Task: estimate the DFT (r2SCAN) result for TiAl7 (space group P2/m).
Answer: electron-phonon coupling strength λ 0.412 and electron mean free path at 300 K 9.951 nm

Q: What does DFT (PBEsol) give for CaLaPdZn (space group No. 216) (on the lattice of CaLaPdAu)?
A: The electron-phonon coupling strength λ is 0.542 and the electron mean free path at 300 K is 4.378 nm.

Q: What does DFT (r2SCAN) give for TiTaSi2 (space group No. 26)?
A: The electron-phonon coupling strength λ is 0.443 and the electron mean free path at 300 K is 4.993 nm.

Q: What does DFT (PBEsol) give for MgScCu (space group Cmcm) (on the lattice of MgScPt)?
A: The electron-phonon coupling strength λ is 0.412 and the electron mean free path at 300 K is 5.200 nm.

Task: estimate the DFT (PBEsol) result for Ca2GaSn (space group No. 38).
Answer: electron-phonon coupling strength λ 0.212 and electron mean free path at 300 K 9.483 nm

Q: What does DFT (r2SCAN) give for V2Al (space group No. 69)?
A: The electron-phonon coupling strength λ is 0.540 and the electron mean free path at 300 K is 4.370 nm.

Task: estimate the DFT (r2SCAN) result for NbPd2 (space group No. 63).
Answer: electron-phonon coupling strength λ 0.669 and electron mean free path at 300 K 3.529 nm

Q: What does DFT (PBEsol) give for Pt3Au (space group Cmmm)?
A: The electron-phonon coupling strength λ is 0.339 and the electron mean free path at 300 K is 8.592 nm.

Q: What does DFT (PBEsol) give for CrB-type yttrium monosilicide?
A: The electron-phonon coupling strength λ is 0.244 and the electron mean free path at 300 K is 8.316 nm.

Q: What does DFT (r2SCAN) give for Ta2VB4 (space group No. 71)?
A: The electron-phonon coupling strength λ is 0.369 and the electron mean free path at 300 K is 8.475 nm.

Q: What does DFT (r2SCAN) give for EuGe2-type barium silicide (-2.4% uniaxial strain along [11-20], other dimensions held)?
A: The electron-phonon coupling strength λ is 0.346 and the electron mean free path at 300 K is 9.310 nm.

Task: estimate the DFT (r2SCAN) result for TiTaIr2 (space group Pm).
Answer: electron-phonon coupling strength λ 0.612 and electron mean free path at 300 K 4.990 nm

Q: What does DFT (r2SCAN) give for W6IrAl (space group Pm-3)?
A: The electron-phonon coupling strength λ is 0.983 and the electron mean free path at 300 K is 2.265 nm.

Q: What does DFT (r2SCAN) give for WRh3 (space group No. 221)?
A: The electron-phonon coupling strength λ is 0.446 and the electron mean free path at 300 K is 6.465 nm.

Task: estimate the DFT (PBEsol) result for NbIn (space group No. 11).
Answer: electron-phonon coupling strength λ 0.238 and electron mean free path at 300 K 9.543 nm

Q: What does DFT (r2SCAN) give for VMoP2 (space group No. 44)?
A: The electron-phonon coupling strength λ is 0.362 and the electron mean free path at 300 K is 6.148 nm.